Simulation summary

AlBSb2 in R3m by r2SCAN -> formation energy 0.2 eV per atom
HfSSe in #156, freestanding sheet, number of layers: 5 by PBE (remark: doubtful) -> ionization energy 6.0 eV